{"compound": "hexagonal Ni6Sb2P", "space_group": "P-62m", "system": "Sb-121 Mossbauer data", "method": "DFT (r2SCAN)", "isomer shift against InSb (Sb) [mm/s]": 1.52, "quadrupole coupling (Sb) [mm/s]": -4.75, "field gradient Vzz (Sb) [×10²¹ V/m²]": 10.8, "field gradient's asymmetry (Sb)": 0.00}
{"compound": "tetragonal Sr2Ge2Sb", "space_group": "P4/mbm", "system": "Sb-121 Mossbauer data", "method": "r2SCAN+rVV10", "isomer shift against InSb (Sb) [mm/s]": -2.19, "quadrupole coupling (Sb) [mm/s]": 16.11, "field gradient Vzz (Sb) [×10²¹ V/m²]": -36.7, "field gradient's asymmetry (Sb)": 0.00}